Computed values

crystal & system & functional & remark & result \\
\hline
bare copper(100) & HfCl4 adsorbed on a full inhibitor layer of butanethiol (bound by BuSH → C4H9S* + ½ H2; 5.9 per nm²), less one molecule per cell,, surface cell area 1.01 nm² & transition-state theory on optB88-vdW//r2SCAN+rVV10 & not checked against measurements; the adsorbed precursor has a lower state, perhaps behind a barrier; the reference layer relaxed to a lower form; with estimated vibrations & log10(k$_{des}$/s⁻¹) for molecular desorption at 150 °C 10.8; log10(k$_{des}$/s⁻¹) for molecular desorption at 250 °C 11.9; log10(k$_{des}$/s⁻¹) for molecular desorption at 350 °C 12.6 \\
clean (100) surface of TiN & TiBr4 adsorbed on a full inhibitor layer of aniline (bound by aniline → C6H6N* + ½ H2; 4.5 per nm²), surface cell area 1.78 nm² & transition-state theory on optB88-vdW//r2SCAN+rVV10 & not checked against measurements; with estimated vibrations & log10(k$_{des}$/s⁻¹) for molecular desorption at 250 °C 12.7 \\
amorphous HfO2 with 6.7 F per nm² & HfCl4 adsorbed on a full inhibitor layer of aniline (bound by aniline → aniline*; 3.3 per nm²), 1.19 nm² cell & transition-state theory on rev-vdW-DF2//r2SCAN+rVV10 & not checked against measurements; one patch of a glass that a learned potential made; the slab has a lower form; with estimated vibrations & log10(k$_{des}$/s⁻¹) for molecular desorption at 150 °C 12.4 \\
bare ruthenium(0001) & bis(ethylcyclopentadienyl)ruthenium adsorbed on a full inhibitor layer of CF3C2H4SH (bound by CF3C2H4SH → C3H4SF3* + ½ H2; 5.7 per nm²), less one molecule per cell,, surface cell area 1.57 nm² & transition-state theory on rev-vdW-DF2//r2SCAN+rVV10 & not checked against measurements; the reference layer relaxed to a lower form; with estimated vibrations & log10(k$_{des}$/s⁻¹) for molecular desorption at 150 °C 12.1 \\